Calculations on LaLuZrGa₂ (I4̄m2) (at 8 GPa) with DFT (PBEsol) yield an average volume per atom of 21.8 Å3/atom.

With HSE06 hybrid DFT, we obtain for FeSi-type RuSi an average volume per atom of 12.8 Å3/atom.